Calculated properties

Q: What does HSE06 on r2SCAN geometries give for a Zn atom (bonded to 4 O; 2.43 Å from the defect) at interstitial H (charge +1; as a hydroxyl; nearest metals Zn at 2.4 Å, In at 2.6 Å, In at 2.8 Å, In at 2.9 Å and In at 3.0 Å) in amorphous indium zinc oxide with an atomic In:Zn ratio of 2:1 (remark: such values missed their lab check; a learned potential made the glass; the structure isn't a minimum in HSE06)?
A: The nuclear quadrupole coupling constant C_Q of ⁶⁷Zn is -19.0 MHz.

Q: What does rev-vdW-DF2 give for N(CH₃)₂* + SiF₂* formation from SiF₂N(CH₃)₂* on the (210) plane of HfSi with a terminating Si layer (unit cell edges b < c < a) (remark: this method missed its lab check)?
A: The energy barrier for the surface reaction from the adsorbed initial state is 0.70 eV.

Task: estimate the transition-state theory with Eckart tunneling on ωB97M-V//ωB97X-D3(BJ) result for the gas-phase protolytic release of cyclopentadiene from CpRh(butadiene) by CH₃SH, leaving Rh(CH₂CHCHCH₂)(CH₃S) (remark: this method missed its lab check on rates; part of the path wasn't followed, so the barrier may be higher).
Answer: base-10 logarithm of the high-pressure-limit probability of reaction per collision at 100 °C -19.8, base-10 logarithm of the high-pressure-limit probability of reaction per collision at 200 °C -16.8, base-10 logarithm of the high-pressure-limit probability of reaction per collision at 300 °C -14.8 and base-10 logarithm of the high-pressure-limit probability of reaction per collision at 400 °C -13.3

Q: What does r2SCAN+rVV10 give for the band of the Hf-O stretch of O bonded to Hf and two In (one mode per cell) at the reacting site after the step HfCl4 → HfCl3* + Cl* on bare bixbyite In2O3(111) (1.8 nm² cell) (remark: such values missed their lab check in r2SCAN+rVV10; the product may have lower forms)?
A: The harmonic frequency is 590 1/cm.